DFT results

compound  space group  system  method  remark  minimum H ion energy to give the threshold recoil (for any lasting damage) [eV]  minimum He ion energy to give the threshold recoil (for any lasting damage) [eV]  minimum B ion energy to give the threshold recoil (for any lasting damage) [eV]  minimum F ion energy to give the threshold recoil (for any lasting damage) [eV]  minimum Ar ion energy to give the threshold recoil (for any lasting damage) [eV]  minimum As ion energy to give the threshold recoil (for any lasting damage) [eV]
boron nitride  F-43m  boron recoil atom, PKA bonded to 4 N, 184-atom supercell, T = 0 K, recoil about 3° off [100] and 53° from the direction to a bonded neighbor, impact parameter 0.2 Å with the B atom 3.6 Å ahead  r2SCAN molecular dynamics  not checked against measurements; from the kinematics of one head-on collision with a free atom  110  43.4  34.2  37.0  51.0  77.6
aluminium arsenide  F-43m  aluminum recoil atom, PKA bonded to 4 As, 144-atom supercell, T = 0 K, recoil about 3° off [110] and 38° from the direction to a bonded neighbor, impact parameter 0.2 Å with the Al atom 4.0 Å ahead  r2SCAN molecular dynamics  not checked against measurements; from the kinematics of one head-on collision with a free atom  82.1  25.3  14.0  11.8  11.8  14.6
InGaAs2  -  recoiling Ga atom, CuAu-ordered zinc blende structure, bonded to 4 As, 144-atom cell at 0 K, kicked along [0.33 -1 -0.5], 25° from pointing at a bonded neighbour, on a line that passes 1.0 Å from the As atom 2.3 Å ahead  r2SCAN molecular dynamics  not checked against measurements; the damage lies in a narrow window, as a stronger kick left none; from the kinematics of one head-on collision with a free atom  203  55.5  24.5  16.9  12.3  11.4
SiO2  -  recoiling O atom, α-quartz structure, bonded to 2 Si, 180-atom cell at 0 K, kicked about 3° off the line of one of its bonds, towards that neighbour, 3° from pointing at a bonded neighbour, 71° from the c axis, on a line that passes 0.1 Å from the Si atom 1.6 Å ahead  r2SCAN molecular dynamics  this method missed its lab check in oxides; the pseudopotentials are a few % off in the closest collision; from the kinematics of one head-on collision with a free atom  220  76.7  51.0  49.5  60.1  84.7